First-principles data

Calculations on hole carriers in cubic Zn₄B₆O₁₃ (#217) with r2SCAN + spin-orbit coupling yield a Seebeck coefficient at 900 K (doping 1e+18 per cm³) of 864 μV/K, a Seebeck coefficient at 900 K (doping 1e+19 per cm³) of 665 μV/K, a Seebeck coefficient at 900 K (doping 1e+20 per cm³) of 467 μV/K and a Seebeck coefficient at 900 K (doping 1e+21 per cm³) of 267 μV/K.